First-principles data

Calculations on a Hf atom occupying an Al lattice site next to a missing Al atom in alpha-Al2O3 (charge -1, spin 1/2, about C1 symmetry, nucleus: Al with 6 O at 1.88 to 1.94 Å, part of the defect, 3.66 Å from the atom with the most spin) with DD-PBE0 on HSE06 geometries yield a quadrupole coupling eQVzz/h of ²⁷Al of 4.06 MHz and a net spin on the atom (in its Voronoi cell) of 0.000 electrons. With PBEsol on HSE06 geometries, we obtain for a B atom occupying an Al lattice site next to an O atom occupying a N lattice site in AlN (charge 0, spin 1/2, about Cs symmetry, nucleus: Al with 4 N at 1.88 to 1.94 Å, 3.25 Å from the atom with the most spin) a quadrupole coupling eQVzz/h of ²⁷Al of -2.46 MHz and a net spin on the atom (in its Voronoi cell) of 0.023 electrons.